polar orthorhombic (Pca21) HfO2, clamped to the polar phase's (101) plane at -3% biaxial strain, in its own lowest orientation; LDA (remark: not checked against measurements); short lattice constant of the pseudocubic cell 4.828 Å; bpc (apc ≤ bpc ≤ cpc) 4.986 Å; maximum pseudocubic lattice parameter 5.185 Å
SiC [F-43m], interstitial H at the C core of the Lomer edge dislocation, Burgers vector 1/2⟨110⟩, line along ⟨110⟩, glide plane (001), core structure: 5/7 ring, one defect per 12.3 Å of line; r2SCAN (remark: the crystal between the cell's cores is strongly sheared); shortest bond length of H at the dislocation core in the +1 charge state 1.11 Å; Löwdin charge on H at the dislocation core in charge state +1 0.11 e; separation between the most favourable binding site and the centre of the dislocation core in charge state +1 3.1 Å; excess Voronoi volume, in the undecorated dislocation core, of the lowest-energy site for defect charge +1 2.1 %
supported Co_6 cluster on bare NiAl(110), unreacted on the surface; RPBE (remark: the same calculation in r2SCAN+rVV10 missed its lab check); energy of the heaped or upright form less the flat-lying form -0.07 eV
gallium arsenide, carbon interstitial (C_{i}); r2SCAN (remark: this charge state isn't settled); closest carbon–arsenic distance, charge state 0 1.85 Å